Simulation summary

PBE0-D3(BJ)/SMD//B3LYP-D4 with no outer waters predicts that the aqueous conversion of [Ce(SO4)(OH)(H2O)7]⁺ (tricapped trigonal prismatic, singlet, ligand bound by 1 sulfuryl O) to [Ce(SO4)(OH)(H2O)6]⁺ (dodecahedral, singlet, ligand bound by 1 sulfuryl O) (balanced by liquid water; ligand, in any protonation state: sulfate) (remark: not checked against measurements) has a standard Gibbs energy change at 25 °C of -17.2 kJ/mol.
PBE0-D3(BJ)/SMD//B3LYP-D4 with no outer waters gives the aqueous conversion of [Hf(C7H3NO4)(OH)2(H2O)2] (pentagonal bipyramidal, singlet, ligand bound by 2 carboxyl O and 1 ring N) to [Hf(C7H3NO4)(OH)2(H2O)] (octahedral, singlet, ligand bound by 2 carboxyl O and 1 ring N) (balanced by liquid water; ligand, in any protonation state: dipicolinate) (remark: not checked against measurements) a standard Gibbs energy change at 25 °C of 14.9 kJ/mol.
LC-ωPBE-D3(BJ)/SMD//B3LYP-D4 with no outer waters gives the aqueous conversion of [WO2(C2HO4)(C2O4)(H2O)]⁻ (distorted octahedral, singlet, ligand bound by 3 carboxyl O, protonated at carboxyl O) to [WO(C2O4)2(OH)]⁻ (octahedral, singlet, ligand bound by 4 carboxyl O) (balanced by liquid water; ligand, in any protonation state: oxalate) (remark: not checked against measurements) a standard Gibbs energy change at 25 °C of -4.9 kJ/mol.
LC-ωPBE-D3(BJ)/SMD//B3LYP-D4 with no outer waters predicts that the aqueous conversion of [Zr(C3H2O4)(OH)(H2O)4]⁺ (distorted pentagonal bipyramidal, singlet, ligand bound by 2 carboxyl O) to [Zr(C3H2O4)(OH)(H2O)5]⁺ (dodecahedral, singlet, ligand bound by 2 carboxyl O) (balanced by liquid water; ligand, in any protonation state: malonate) (remark: not checked against measurements) has a standard Gibbs energy change at 25 °C of 23.0 kJ/mol.
r²SCAN-D4/SMD//B3LYP-D4 with no outer waters gives the aqueous conversion of [Mn(HNO3)(OH)(H2O)4]²⁺ (octahedral, quintet, ligand bound by 1 O, protonated at O) to [Mn(NO3)(H2O)4]²⁺ (octahedral, quintet, ligand bound by 2 O) (balanced by liquid water; ligand, in any protonation state: nitrate) (remark: not checked against measurements) a standard Gibbs energy change at 25 °C of 10.5 kJ/mol.
r²SCAN-D4/SMD//B3LYP-D4 with no outer waters gives the aqueous conversion of [Ce(C2H6O2)(H2O)6]³⁺ (distorted square antiprismatic, doublet, ligand bound by 2 alcohol OH, protonated at coordinated alcohol O ×2) to [Ce(C2H6O2)(H2O)8]³⁺ (tricapped trigonal prismatic, doublet, ligand bound by 1 alcohol OH, protonated at alcohol O and coordinated alcohol O) (balanced by liquid water; ligand, in any protonation state: ethylene glycol) (remark: not checked against measurements; Ce's f orbital was held fixed, which can move it by several kJ/mol) a standard Gibbs energy change at 25 °C of -3.1 kJ/mol.
ωB97M-V/SMD//B3LYP-D4 with no outer waters predicts that the aqueous conversion of [MnI(H2O)5]⁺ (octahedral, sextet) to [MnI(H2O)4]⁺ (trigonal bipyramidal, sextet) (balanced by liquid water) (remark: not checked against measurements) has a standard Gibbs energy change at 25 °C of 13.2 kJ/mol.
LC-ωPBE-D3(BJ)/SMD//B3LYP-D4 with no outer waters gives the aqueous conversion of [Cd(C2H5O7P2)(H2O)4]⁻ (octahedral, singlet, ligand bound by 2 phosphoryl O, protonated at alcohol O and phosphoryl O) to [Cd(C2H5O7P2)(H2O)3]⁻ (trigonal bipyramidal, singlet, ligand bound by 2 phosphoryl O, protonated at alcohol O and phosphoryl O) (balanced by liquid water; ligand, in any protonation state: 1-hydroxyethane-1,1-diphosphonate) (remark: not checked against measurements) a standard Gibbs energy change at 25 °C of 7.4 kJ/mol.